Calculated properties

We ran r²SCAN+rVV10 on orthorhombic Ru4Si3(001) on hexagonal WC(10-11) and found that its work of separation per unit area is 4.92 J/m2, its shortest interatomic distance across the interface is 1.99 Å and its contact potential difference (CPD) is 0.344 eV.

We ran r²SCAN+rVV10 on a film of Bi(0001) on WO3(−101) (remark: this method failed a lab check: a work of adhesion's change between two substrates) and found that its interface separation energy is 0.410 J/m2 and its work of adhesion Wad (at most 2γ_metal) is 0.407 J/m2.

We ran r²SCAN+rVV10 on fcc Al(111) on monoclinic MnPS3(001) (remark: this method failed a lab check: work of separation) and found that its work of separation per unit area is 0.281 J/m2.

We ran r²SCAN+rVV10 on a bilayer of LaTe2S (remark: this method failed a lab check: work of separation) and found that its separation energy per unit area is 0.383 J/m2.